First-principles data

When a free-standing (001) film of 6 cation layers cut from monoclinic (P21/c) ZrO2 (with 2 × (O replaced by 2 F) on each face per 27 Å² cell) is calculated with one-shot HSE06 on r²SCAN+rVV10 orbitals and geometries (remark: not checked against measurements), the surface formation energy (mean of both faces, relative to the crystal and free HF and H2O at 0 K) is -0.97 J/m², the E − E_ref (ref.: bulk monoclinic P21/c with isolated HF and H2O at 0 K) is -270.5 meV per cation, the total-energy change per oxygen atom of the bare film replaced by 2 F, with uptake of HF and release of H2O (exothermic if negative) is -2.048 eV and the change in ionization potential relative to the bare film (from the bulk VBM, averaged over both surfaces) is 1.71 eV.
We ran ωB97M-V/SMD//B3LYP-D4 on the third intermediate in the aqueous cleavage of the Si-N bond of Si(NH2)F2-N(SiH3)2 (a cluster model of silicon nitride) by F⁻ (3 further explicit waters, etchant at 1 mol/L, associative path; at this point: adduct) and found that its Si–N(leaving group) Wiberg bond index is 0.42, its intrinsic atomic orbital partial charge on the central silicon atom is 1.90 e, its IAO-derived partial atomic charge on the N being displaced is -1.14 e and its Wiberg bond order (WBO) of the new silicon–oxygen bond is 0.60.
We ran r²SCAN+rVV10//rev-vdW-DF2 on CH2CN* + O* → CHCN* + OH* on Ni(111) (remark: not checked against measurements) and found that its reaction energy for separately adsorbed reactants and products is 0.19 eV.
When an O atom (neighbours Ga at 1.92 Å (which has 5 O), Zn at 1.97 Å (3 O), In at 2.30 Å (5 O), In at 2.37 Å (6 O); 3.67 Å from the defect) at an O vacancy (charge +2; the missing O was bonded to 1 In, 1 Ga and 1 Zn; nearest metals Zn at 2.3 Å, Zn at 2.8 Å, Ga at 3.0 Å, Ga at 3.0 Å and In at 3.2 Å) in a-InGaZnO4 (cooling rate 3 K/ps) is calculated with DFT (r2SCAN) (remark: such values missed their lab check; a learned potential made the glass), the ¹⁷O QCC (C_Q) is 2.23 MHz and the electric-field-gradient (EFG) asymmetry η is 0.52.
We ran B3LYP-D4/C-PCM on the first transition state of the Si-N bond-breaking wet-etch reaction of Si(NH2)3-NHSi(NH2)3 (SiN_x cluster model) with aqueous OH⁻ (3 further explicit waters, etchant at 1 mol/L, associative path; at this point: Si-O forms) and found that its Si–N_LG distance (LG: leaving group) is 1.734 Å, its unsigned wavenumber of the imaginary mode is 156 cm⁻¹, its bond-forming Si–O distance is 2.489 Å and its forming bond–leaving group bond angle is 78 degrees.
When Ga-site B in wurtzite GaN in No. 186 (chemical potentials referenced to the elemental phases) is calculated with rev-vdW-DF2 with HSE06 band edges (remark: not checked against measurements), the midgap formation energy is 0.14 eV and the lowest-formation-energy charge state at midgap is 0.00 e.
When AlMe3 adsorbed on hydroxylated bixbyite In2O3(111), with 3.4 bridging OH per nm² (coverage 0.56 per nm², reacted: split into AlC2H6 (on O) and CH3 (on O), 1 Al-C bond opened) is calculated with r²SCAN+rVV10 (remark: not checked against measurements; electrons probably enter the slab's conduction band, so it's sensitive to the cell and method; counts from the monomer, though the vapour can be largely dimers; other products may be lower), the energy of reactive adsorption from the gas phase, negative for exothermic adsorption is -2.59 eV.
We ran RPBE + harmonic transition-state theory on rescaled rev-vdW-DF2 geometries and vibrations on outward N diffusion at Mo(110) (nitrogen at 1.8 atoms/nm², resurfacing from the most favorable site at most 2.15 Å deep to the most favorable surface site) and found that its log₁₀(k/s⁻¹) at 200 °C is 10.5, its log₁₀(k/s⁻¹) at 300 °C is 10.9 and its log₁₀(k/s⁻¹) at 400 °C is 11.2.
When the elementary step CFCOH* + * → CFCO* + H* on Cu(111) is calculated with optB88-vdW//rev-vdW-DF2 (remark: the same calculation in rev-vdW-DF2 missed its lab check), the reaction barrier measured from the adsorbed reactant is 1.47 eV and the ETS − E(gas-phase reactant) is -1.16 eV.
When polar o-HfO2 with 6.25% of the cations replaced by Ti ((001)-oriented film at -2% biaxial strain, single Hf30Ti2O64 special quasirandom structure, lowest unconstrained polarization-switching path found for 32 formula units) is calculated with HSE06 on r²SCAN+rVV10 geometries, the calculated energy gap (at the transition state) is 4.75 eV.
We ran LC-ωPBE-D3(BJ)/SMD//B3LYP-D4 on the aqueous cleavage of the Si-O bond of Si(OH)F2-OSiH3 (a cluster model of SiO2) by water (helped by NH4⁺) (1 M etchant, 3 more waters treated explicitly, associative channel, distinct from the lowest-lying path found) (remark: this method missed its lab check) and found that its effective activation Gibbs energy at 25 °C (maximum rise above the lowest preceding minimum, reactants included) is 53.9 kJ mol⁻¹.
When MoOCl4 adsorbed on Cu2O(100) with 5.6 bridging OH per nm² (a model of copper's native oxide) (1.43 nm² cell, gas at 10 Pa) is calculated with transition-state theory on HSE06-D3(BJ)//r²SCAN+rVV10 (remark: not checked against measurements; an electron probably moves on adsorption; its electronic state is in doubt), the log10 of the fractional coverage of physisorbed or chemisorbed intact molecules in equilibrium with the gas at 250 °C, not counting reactions is 0.0.
We ran DLPNO-CCSD(T)/CBS//B3LYP-D4 plus ωB97M-V/SMD solvation on the breaking of the silicon-silicon bond in SiH2(OH)-SiF3 (a molecular model of silicon) by liquid water (+3 explicit H2O, pure H2O, associative) (remark: this method missed its lab check) and found that its effective activation Gibbs energy at 25 °C (maximum rise above the lowest preceding minimum, reactants included) is 68.4 kJ mol⁻¹ and its log10 of the Eyring rate constant per bond (s⁻¹) in pure water at 25 °C is 0.8.
When polar Pca2₁ Hf0.5Zr0.5O2 containing Y on 6.25% of cation sites together with compensating O-site vacancies on 1.56% of O sites (on a (001) polar-phase template at 0% epitaxial strain, in its own energetically favored orientation, one Hf15Zr15Y2O63 quasirandom configuration) is calculated with HSE06 on r²SCAN+rVV10 geometries (remark: not checked against measurements), the calculated energy gap (counting any defect levels) is 4.90 eV.
When the reaction Ni(PF3)4(g) + SiCl4(g) + 2 H2(g) → NiSi(s) + 4 PF3(g) + 4 HCl(g) is calculated with ωB97M-V with measured sublimation enthalpies and rev-vdW-DF2's formation energy of the solid (remark: this method missed its lab check), the ΔH_rxn(298 K) is 3.05 eV.
When a freestanding (001)-oriented HfO2 thin film 6 cation layers thick, cut from the ferroelectric orthorhombic Pca2_1 phase (slab at +3% equibiaxial strain, polar axis along [001], coverage of 1 OH⁻ (positive face) and 1 H⁺ (negative face) per 28 Å²) is calculated with one-shot HSE06 on r²SCAN+rVV10 orbitals and geometries (remark: not checked against measurements; sensitive to the arrangement of H; the k-mesh can miss a band edge), the IP of the P+ surface is 7.60 eV, the ionization potential (IP) of the negative polar face is 7.06 eV, the electron affinity of the positive polar surface is 2.46 eV, the electron affinity (EA) on the face with negative polarisation charge is 1.93 eV and the calculated energy gap (counting any surface states) is 5.13 eV.
When adsorbed CH3I on W(110) is calculated with r²SCAN+rVV10//rev-vdW-DF2 (remark: the same calculation in rev-vdW-DF2 missed its lab check on binding energies), the harmonic Gibbs free energy of adsorption at 10 Pa and 200 °C is -0.30 eV, the harmonic Gibbs free energy of adsorption at 10 Pa and 300 °C is -0.07 eV and the harmonic Gibbs free energy of adsorption at 10 Pa and 400 °C is 0.15 eV.
When the gas-phase ion-pair dissociation e⁻ + TiF2Cl → TiFCl⁺ + F⁻ + e⁻ is calculated with r²SCAN-D4//ωB97X-D3(BJ) (remark: not checked against measurements; an electronic state is unsure), the thermochemical reaction threshold ΔE(0 K) is 10.98 eV.
We ran rev-vdW-DF2 with HSE06 band edges on interstitial Pd in B-Ta2O5 (chemical potentials referenced to the elemental phases) (remark: a lower state may be missing; not checked against measurements) and found that its midgap formation energy is 2.30 eV and its lowest-formation-energy charge state at midgap is 2 e.
When W-site Mo in W2C in No. 162 (rich limits from the elemental reference phases or the onset of spontaneous vacancy formation, neglecting secondary compound phases) is calculated with DFT (r2SCAN) (remark: not checked against measurements), the defect formation energy of dissolved Mo, W-rich chemical potentials, bulk Mo reference is -0.24 eV and the defect formation energy of dissolved Mo, C-rich chemical potentials, bulk Mo reference is -0.28 eV.
When a C atom (bonded to H and 2 C, and to Si of the surface; one of 4 alike) of intact adsorbed benzene on Si(100)-p(2×2) (clean, buckled dimers) (adsorbed at an areal density of 0.85/nm²) is calculated with r²SCAN ΔSCF on r²SCAN+rVV10 geometries, the C 1s XPS peak position on a binding-energy scale zeroed at the adsorbate-free surface's vacuum level and calibrated with one measured line is 289.27 eV.
We ran ωB97M-V//ωB97X-D3(BJ) on the gas-phase ion-pair formation e⁻ + NbO(OMe)2 → Nb(OMe)2⁺ + O⁻ + e⁻ (remark: not checked against measurements; unsure, as CCSD(T) disagrees) and found that its thermochemical reaction threshold ΔE(0 K) is 12.24 eV.
When an Al atom (bonded to F and 2 C, and to O of the surface) of intact adsorbed AlMe2F on hydroxylated α-Al2O3(0001) slab carrying 15.3 bridging OH groups per square nanometer of surface (adsorbed at an areal density of 0.73/nm²) is calculated with r²SCAN ΔSCF on r²SCAN+rVV10 geometries (remark: its lab check passed, but had no case like this; its calibration, in a metal, may not carry over), the Al 2p3/2 XPS peak position on a binding-energy scale zeroed at the adsorbate-free surface's vacuum level and calibrated with one measured line is 77.70 eV.
When an O atom (bonded to 1 H at 0.98 Å and 2 Al at 1.80 to 1.81 Å; bonded to the added H; 0.5 Å into the amorphous SiO2 from the interface) at interstitial H (charge +1; 1.5 Å into the amorphous SiO2 from the interface) in a stack of non-crystalline Al2O3 layer over a non-crystalline SiO2 underlayer is calculated with r²SCAN ΔSCF on HSE06 geometries (remark: atoms' shifts narrowly missed their lab check; one small model of the interface; includes a wider rearrangement of the stack; includes this model's interface dipole), the oxygen 1s binding energy minus its average over the interior of the amorphous Al2O3 lacking the defect is 2.66 eV.
When a free-standing TiO2(001) thin film (rutile, P42/mnm, 9 cation layers) (uncovered surfaces) is calculated with r²SCAN on r²SCAN+rVV10 geometries (remark: not checked against measurements; these methods wrongly put other TiO2 phases below rutile), the energy relative to bulk rutile (P42/mnm) is 467.3 meV per cation.
When a Ga atom (with a share of the trapped electrons; neighbours O at 1.85, 1.87 and 1.93 Å; nearest metal Ga at 2.38 Å; 4.27 Å from the defect) at interstitial H (charge -1; as a hydroxyl; nearest metals Ga at 2.2 Å, Ga at 2.4 Å, Zn at 2.4 Å, Zn at 2.6 Å and Zn at 2.7 Å) in amorphous Ga-Zn oxide (Ga:Zn = 1:1) is calculated with LAK ΔSCF on r²SCAN geometries (remark: not checked against measurements; a learned potential made the glass; metals trap two of the electrons, and in HSE06 such forms are almost never as stable as charge +1; includes a lasting rearrangement of the glass; without the cell's charged background, about 0.2 eV higher per unit of positive charge), the ΔBE(Ga 2p) relative to the Ga mean in the defect-free film is -0.33 eV.
We ran HISS on the •Si≡Si3 defect near the Al2O3/Si(001) interface (0.5 Å into the Si from interface 2, the lower (001) face of Si against Al2O3, total charge 0, reaction: Si• + HF → Si-F + H) (remark: one path at one site in one model; the released atom ends up bonded, not free; an end point may not be fully relaxed; more than one step, with one saddle converged; not checked against measurements) and found that its transition-state energy relative to the isolated neutral dangling bond and gas-phase HF is 0.35 eV.
When a near-interface N dangling bond back-bonded to two Si for Si4O5N2 on Si(001) (4.6 Å into the amorphous Si4O5N2 from interface 2, total charge 0, reaction: N-H + H′2 → N-H′ + HH′) is calculated with r²SCAN+rVV10 (remark: one path at one site in one model; the reactants have a lower arrangement; not checked against measurements), the initial-state energy relative to the isolated neutral passivated site and gas-phase H2 is -0.04 eV.
When dissociative electron attachment to gas-phase CF3CH2OCF2CHF2 forming CF3CH2⁻ and CHF2CF2O (parent molecule: 1,1,2,2-tetrafluoroethyl 2,2,2-trifluoroethyl ether) is calculated with PBE0-D3(BJ)//ωB97X-D3(BJ) (remark: not checked against measurements), the thermochemical reaction threshold ΔE(0 K) is 2.39 eV.
We ran r²SCAN+rVV10 on the short-circuited Nb(110)/Pca2_1-ZrO2(001)/Nb(110) heterostructure (film thickness 8 cation planes, BCC Nb electrodes strained to the film, sharp interfaces, single domain, cubic fluorite reference for P) (remark: not checked against measurements) and found that its P⊥(mid-film)/P⊥(bulk) is 93 %.
We ran DFT (r2SCAN) on NiAl in No. 221 (under [100] uniaxial tensile stress) and found that its true stress at 15% tensile strain is 9.25 GPa, its true stress at 17.5% tensile strain is 10.5 GPa, its true stress at 20% tensile strain is 11.6 GPa, its true stress at 22.5% tensile strain is 12.8 GPa, its true stress at 25% tensile strain is 14.6 GPa and its true stress at 27.5% tensile strain is 17.0 GPa.
When an F atom (in F4W; bonded to W; one of 2 alike) of the adsorbed product of the step WF5* → WF4* + F* (earlier: WF6 dissociates at its bond to F) on pristine Ru(0001) (adsorbed at an areal density of 0.99/nm²) is calculated with RPBE ΔSCF on r²SCAN+rVV10 geometries (remark: its lab check passed, but had no case like this; the product may have lower forms), the F 1s binding energy (referenced to the Fermi level, calibrated to one measured line) is 684.66 eV.